Relaxed structures from a DFT study of PH3 adsorbed on amorphous Si3N4 with 4.3 F and 4.3 NH per nm²

They can include metastable forms and reference structures, such as a clean host or a free molecule. Learned potentials proposed many of the starting structures, and made any amorphous part.

A slab (F5H21N41PSi31), relaxed in r2SCAN+rVV10 with the first 39 atoms held:
99
Lattice="10.7284 0 0 0.5929 10.8538 0 0 0 26" pbc="T T F"
H 2.188 4.547 5
H 5.754 2.33 5.18
H 10.494 4.261 5.169
H 3.997 7.335 5.398
H 6.981 8.052 5.417
H 3.483 2.948 5.589
H 6.258 10.457 5.727
H 5.228 4.859 5.786
Si 1.007 4.577 5.898
H 1.956 8.568 6.009
H 10.335 1.802 6.179
N 3.734 6.919 6.282
Si 5.192 1.868 6.478
N 3.711 2.662 6.536
N 8.811 6.255 6.483
H 2.967 10.382 6.474
N 5.474 0.144 6.553
H 8.732 0.884 6.606
H 11.187 8.916 6.608
N 0.959 6.191 6.706
Si 7.428 7.49 6.714
N 8.138 0.096 6.828
Si 4.791 5.75 6.882
Si 2.231 7.385 6.867
N 10.335 8.554 7.019
N 1.193 3.546 7.276
Si 10.277 6.88 7.401
N 3.258 10.443 7.433
Si 10.619 2.415 7.501
N 6.178 6.616 7.522
Si 6.697 0.455 7.707
N 6.376 2.136 7.84
Si 2.889 3.427 7.774
Si 9.291 9.658 7.783
Si 8.696 4.95 7.914
N 7.897 8.588 7.904
N 9.094 3.269 7.985
N 3.942 4.813 8.137
N 2.371 7.853 8.543
Si 2.267 0.8 8.617
N 0.542 1.139 8.56
Si 3.481 9.263 8.637
Si 7.494 3.034 8.818
N 9.794 5.959 8.792
N 7.269 4.74 8.882
N 3.085 2.27 9.003
N 4.98 8.646 9.031
Si 6.64 8.918 9.037
Si 6.418 6.198 9.21
N 7.106 10.531 9.347
N 9.645 10.511 9.314
Si 3.926 5.092 9.828
N 3.421 10.566 9.81
Si 10.526 0.256 9.893
Si 1.956 7.071 10.11
N 7.055 7.579 10.07
N 5.004 6.297 10.226
N 2.298 5.341 10.285
N 7.785 2.454 10.423
Si 10.017 5.753 10.461
Si 8.427 10.326 10.517
Si 3.66 2.461 10.632
N 4.653 3.804 10.646
Si 4.686 7.943 10.635
N 0.958 9.68 10.623
N 11.096 7.056 10.744
N 10.497 4.111 10.833
N 3.025 7.999 11.146
N 4.747 1.269 11.219
Si 9.424 2.745 11.234
N 10.481 1.36 11.256
Si 1.43 4.246 11.347
Si 4.372 10.709 11.266
Si 10.635 8.567 11.441
N 8.953 8.858 11.378
Si 6.463 1.752 11.489
N 8.707 6.023 11.537
Si 7.918 7.51 11.507
N 2.21 2.712 11.572
H 4.915 4.125 11.579
N 5.268 9.272 11.619
N 7.374 0.382 11.885
Si 2.127 9.364 11.861
Si 1.272 1.401 12.211
H 8.622 5.397 12.326
N 2.928 10.844 12.315
H 5.516 9.126 12.59
F 6.316 2.756 12.713
F 8.979 3.044 12.734
F 1.397 4.941 12.787
F 7.031 7.56 12.84
H 8.011 10.777 12.781
N 0.859 8.786 12.881
H 0.962 8.096 13.611
F 0.799 1.783 13.671
P 4.511 5.486 13.854
H 4.039 6.807 14.067
H 5.601 5.623 14.749
H 3.643 4.915 14.816

A slab (F5H21N41PSi31), relaxed in r2SCAN+rVV10 with the first 39 atoms held:
99
Lattice="10.7284 0 0 0.5929 10.8538 0 0 0 26" pbc="T T F"
H 2.188 4.547 5
H 5.754 2.33 5.18
H 10.494 4.261 5.169
H 3.997 7.335 5.398
H 6.981 8.052 5.417
H 3.483 2.948 5.589
H 6.258 10.457 5.727
H 5.228 4.859 5.786
Si 1.007 4.577 5.898
H 1.956 8.568 6.009
H 10.335 1.802 6.179
N 3.734 6.919 6.282
Si 5.192 1.868 6.478
N 3.711 2.662 6.536
N 8.811 6.255 6.483
H 2.967 10.382 6.474
N 5.474 0.144 6.553
H 8.732 0.884 6.606
H 11.187 8.916 6.608
N 0.959 6.191 6.706
Si 7.428 7.49 6.714
N 8.138 0.096 6.828
Si 4.791 5.75 6.882
Si 2.231 7.385 6.867
N 10.335 8.554 7.019
N 1.193 3.546 7.276
Si 10.277 6.88 7.401
N 3.258 10.443 7.433
Si 10.619 2.415 7.501
N 6.178 6.616 7.522
Si 6.697 0.455 7.707
N 6.376 2.136 7.84
Si 2.889 3.427 7.774
Si 9.291 9.658 7.783
Si 8.696 4.95 7.914
N 7.897 8.588 7.904
N 9.094 3.269 7.985
N 3.942 4.813 8.137
N 2.371 7.853 8.543
Si 2.267 0.8 8.617
N 0.542 1.139 8.561
Si 3.481 9.263 8.637
Si 7.494 3.034 8.817
N 9.794 5.959 8.792
N 7.269 4.74 8.882
N 3.085 2.269 9.003
N 4.98 8.646 9.03
Si 6.639 8.918 9.037
Si 6.418 6.198 9.21
N 7.106 10.532 9.347
N 9.645 10.511 9.314
Si 3.926 5.092 9.828
N 3.422 10.566 9.81
Si 10.526 0.256 9.893
Si 1.956 7.071 10.11
N 7.055 7.579 10.07
N 5.004 6.296 10.226
N 2.298 5.341 10.285
N 7.786 2.454 10.422
Si 10.017 5.753 10.461
Si 8.427 10.326 10.516
Si 3.66 2.461 10.632
N 4.654 3.804 10.646
Si 4.687 7.943 10.635
N 0.958 9.68 10.623
N 11.096 7.056 10.744
N 10.497 4.111 10.832
N 3.025 7.999 11.146
N 4.747 1.269 11.22
Si 9.423 2.745 11.234
N 10.481 1.36 11.256
Si 1.43 4.245 11.346
Si 4.372 10.709 11.266
Si 10.635 8.567 11.441
N 8.953 8.857 11.378
Si 6.463 1.752 11.489
N 8.707 6.024 11.537
Si 7.918 7.51 11.507
N 2.21 2.712 11.571
H 4.916 4.124 11.58
N 5.268 9.273 11.618
N 7.375 0.382 11.885
Si 2.127 9.364 11.861
Si 1.272 1.401 12.211
H 8.619 5.395 12.325
N 2.927 10.844 12.315
H 5.522 9.128 12.587
F 6.317 2.756 12.713
F 8.979 3.046 12.733
F 1.397 4.94 12.787
F 7.03 7.56 12.839
H 8.011 10.776 12.781
N 0.858 8.787 12.881
H 0.959 8.097 13.612
F 0.8 1.784 13.67
P 4.461 5.446 13.861
H 3.889 6.727 14.067
H 3.622 4.808 14.808
H 5.523 5.658 14.775

A slab (F5H21N41PSi31), relaxed in r2SCAN+rVV10 with the first 39 atoms held:
99
Lattice="10.7284 0 0 0.5929 10.8538 0 0 0 26" pbc="T T F"
H 2.188 4.547 5
H 5.754 2.33 5.18
H 10.494 4.261 5.169
H 3.997 7.335 5.398
H 6.981 8.052 5.417
H 3.483 2.948 5.589
H 6.258 10.457 5.727
H 5.228 4.859 5.786
Si 1.007 4.577 5.898
H 1.956 8.568 6.009
H 10.335 1.802 6.179
N 3.734 6.919 6.282
Si 5.192 1.868 6.478
N 3.711 2.662 6.536
N 8.811 6.255 6.483
H 2.967 10.382 6.474
N 5.474 0.144 6.553
H 8.732 0.884 6.606
H 11.187 8.916 6.608
N 0.959 6.191 6.706
Si 7.428 7.49 6.714
N 8.138 0.096 6.828
Si 4.791 5.75 6.882
Si 2.231 7.385 6.867
N 10.335 8.554 7.019
N 1.193 3.546 7.276
Si 10.277 6.88 7.401
N 3.258 10.443 7.433
Si 10.619 2.415 7.501
N 6.178 6.616 7.522
Si 6.697 0.455 7.707
N 6.376 2.136 7.84
Si 2.889 3.427 7.774
Si 9.291 9.658 7.783
Si 8.696 4.95 7.914
N 7.897 8.588 7.904
N 9.094 3.269 7.985
N 3.942 4.813 8.137
N 2.371 7.853 8.543
Si 2.267 0.799 8.617
N 0.543 1.139 8.561
Si 3.482 9.263 8.638
Si 7.495 3.032 8.817
N 9.794 5.959 8.792
N 7.269 4.739 8.884
N 3.084 2.271 9.002
N 4.98 8.641 9.029
Si 6.64 8.917 9.037
Si 6.42 6.198 9.211
N 7.106 10.531 9.344
N 9.645 10.515 9.314
Si 3.922 5.099 9.826
N 3.425 10.566 9.81
Si 10.527 0.257 9.893
Si 1.954 7.073 10.111
N 7.058 7.577 10.068
N 5.008 6.294 10.238
N 2.295 5.342 10.282
N 7.786 2.448 10.422
Si 10.017 5.753 10.461
Si 8.427 10.33 10.516
Si 3.658 2.458 10.629
N 4.643 3.806 10.641
Si 4.689 7.945 10.638
N 0.959 9.681 10.621
N 11.095 7.058 10.745
N 10.496 4.111 10.832
N 3.026 7.998 11.147
N 4.75 1.27 11.206
Si 9.422 2.744 11.236
N 10.481 1.361 11.256
Si 1.429 4.245 11.345
Si 4.379 10.708 11.267
Si 10.634 8.57 11.442
N 8.951 8.86 11.374
Si 6.463 1.745 11.486
N 8.706 6.023 11.535
Si 7.918 7.511 11.507
N 2.21 2.71 11.569
H 4.988 4.094 11.551
N 5.274 9.273 11.613
N 7.384 0.387 11.892
Si 2.129 9.363 11.86
Si 1.271 1.399 12.208
H 8.636 5.408 12.335
N 2.928 10.844 12.314
H 5.535 9.156 12.585
F 6.303 2.773 12.694
F 8.976 3.047 12.734
F 1.403 4.935 12.785
F 7.032 7.561 12.836
H 7.91 10.729 12.759
N 0.859 8.788 12.88
H 0.962 8.097 13.609
F 0.808 1.779 13.672
H 3.993 1.699 14.455
P 4.655 0.482 14.741
H 4.197 10.826 15.541
H 5.383 1.007 15.839
